Simulation summary

According to a mean-field microkinetic model on rev-vdW-DF2 (worse than guessing on published processes), thermal atomic layer deposition of CoSi on the Co/Si-terminated CoSi(100) surface using sequential cobaltocene, SiH4 and H2 pulses (doses: 10 Pa for 2 s then 100 Pa for 10 s then 100 Pa for 10 s, with 5 s purges) (remark: this model missed its lab check; growth from the precursor alone may be false; the model has no sink for the precursor's carbon, so any that stays limits growth; no growth of CoSi, with solid SiC favoured; that may be false, as this functional puts deposition too far uphill) has a net Co atom uptake per ALD cycle at 300 °C of 0.13 atoms/nm² and a net Si atom uptake per ALD cycle at 300 °C of 0.26 atoms/nm². At the level of a mean-field microkinetic model on optB88-vdW//rev-vdW-DF2 (worse than guessing on published processes), thermal ALD of CoSi2 on Co/Si-terminated CoSi2(110) using CoH(PF3)4, SiHCl3 and H2 in sequence (doses: 10 Pa for 2 s then 100 Pa for 10 s then 100 Pa for 10 s, with 5 s purges) (remark: this model missed its lab check; growth from the precursor alone may be false; some by-products' volatility is assumed; etching, with solid Co2P favoured; that may be false, as this functional puts deposition too far uphill; not yet steady; etching may be this functional's error) shows a net Co atom uptake per ALD cycle at 400 °C of -0.30 atoms/nm² and a net Si atom uptake per ALD cycle at 400 °C of -0.60 atoms/nm².